First-principles data

amorphous In-Zn oxide (In:Zn = 1:3), O atom (neighbours Zn at 1.89 Å (which has 4 O), Zn at 1.95 Å (4 O), In at 2.09 Å (5 O), Zn at 2.10 Å (5 O)), defect-free, quenched sample 7, 1 eV broadening, energy scale calibrated to ZnO's measured peak / r2SCAN with half a core hole (remark: not checked against measurements; a learned potential made the glass) / O K-edge XANES peak height (absolute cross section, peak 1 of 4): 0.71 Mb / O K-edge XAS intensity at the top of peak 2 of 4 (as a cross section): 0.96 Mb / O K-edge XANES intensity at the top of peak 3 of 4 (as a cross section): 0.85 Mb / O K-edge absorption cross section at the 4th of 4 peaks: 0.44 Mb
amorphous indium zinc oxide with an atomic In:Zn ratio of 2:1, O atom (neighbours Zn at 1.96 Å (which has 4 O), Zn at 2.01 Å (5 O), In at 2.09 Å (5 O), In at 2.52 Å (6 O)), pristine structure from quench run 2, 1 eV line broadening, absolute energy scale set by the measured peak of ZnO / LAK with a full core hole on r2SCAN geometries (remark: not checked against measurements; a learned potential made the glass) / O K-edge peak absorption cross section (single peak): 1.08 Mb